D1a MoNi4 by r²SCAN => formation enthalpy -0.04 eV per atom
AgCuHgSiTe4 (space group I-4) by HSE => electron effective mass m* 0.08 mₑ
SrGaSi (space group P-6m2) by GGA-PBEsol => in-plane ρλ product 15.66 10⁻¹⁶ Ω m², ρλ product along [001] 30.73 10⁻¹⁶ Ω m²
ordered GaP0.2As0.8 (space group I-4m2) by HSE => calculated band gap 1.62 eV; vs measured: GaP0.2As0.8 (alloy, F-43m): band gap = 1.65 eV (300 K, direct, electroreflectance)
Cs3TlF4 (space group R3m) by PET-MAD-S 1.6 (machine-learned potential) => c44 10.60 GPa, VRH Poisson's ratio 0.319, polycrystalline P-wave velocity 2.514 km s⁻¹, polycrystalline transverse sound velocity 1.295 km s⁻¹, θD from the mean sound velocity 145.1 K
Zr2Hf2CoIrSi4 (space group C222), constrained to the Zr2Ta2CoIrSi4 lattice by GGA-PBEsol (remark: without LO-TO splitting) => highest-frequency Γ mode without LO–TO splitting 565 1/cm
ordered Ta0.5Nb0.5Mo3 (space group P4/mmm), (100) biaxial strain, ε∥ = +2%, ε⊥ = 0 by r²SCAN => mean density of states in a window of roughly ±0.2 eV centred on EF 0.478 states/eV per atom, total energy per atom referenced to zero strain 21.83 meV/atom, mean biaxial stress (tension positive) 10.38 GPa
BaCaZn2Cd2 (space group P-3m1) by GGA-PBEsol => formation enthalpy -0.26 eV per atom
ordered HgS0.25Se0.75 (space group R3m) by Stillinger-Weber (force field) => volume 27.3 Å3/atom
CaIrAl4Si2 (space group P4/mmm) by PET-OMAD-S (machine-learned potential) => compression modulus 90 GPa
SrIn5 (space group P6/mmm) by SOGGA11 => mean density of states in a window of roughly ±0.2 eV centred on EF 0.511 states/eV per atom
SiB (space group R3m), constrained to the AlB lattice by LDA => mean density of states in a window of roughly ±0.2 eV centred on EF 0.260 states/eV per atom, average electron speed at the Fermi level 12.53 10⁵ m/s
Mg2Zn2S3Te (space group R3m) by SevenNet-l3i5 (machine-learned potential) => Voigt–Reuss–Hill shear modulus 15.87 GPa, isotropic Young's modulus in the Voigt–Reuss–Hill (VRH) scheme 43.12 GPa, c11 75.38 GPa, c12 38.42 GPa, c13 34.33 GPa, c33 93.67 GPa
Ti3Ir2CoAl3 (space group P-62m) by r²SCAN => formation enthalpy -0.81 eV per atom
NbRh5 (space group Cmmm), +1.2% biaxial strain in the (001) plane by r²SCAN => lowest zone-centre optic mode frequency (negative when imaginary) 135.7 1/cm
CsRbLi2Te2 (space group P4mm) by HSE => calculated lowest direct bandgap 3.046 eV